Simulation summary

| Crystal | Symmetry | Case | Theory | Result |
|---|---|---|---|---|
| In2SeS | R3m | - | PET-MAD-S 1.6+D3(BJ) (machine-learned potential) | elastic constant C44 10.00 GPa; Poisson's ratio (Hill average) 0.277 |
| MgZn2O3 | P3m1 | -3% equibiaxial strain in (0001), other strain components zero | PBEsol | lowest optical phonon at the zone centre (negative if imaginary) 48.44 cm⁻¹ |